Simulation summary

crystal & system & functional & remark & domain-wall energy [mJ/m²] & E_m of the whole wall for one step, with O retained in its cation tetrahedron [mJ/m²] & difference in polarization between the two sides of the wall, O staying in its cation tetrahedron [μC/cm²] & wall-normal expansion [pm] \\
\hline
180° domain wall on (010) in polar orthorhombic (Pca21) HfO₂ & with the tetragonal pattern kept and the polar layers shifted by half a cell, strained across the polar axis by +3% along a and 0% along b & r²SCAN+rVV10 & not checked against measurements & 302.8 & 35.0 & 94.1 & 14 \\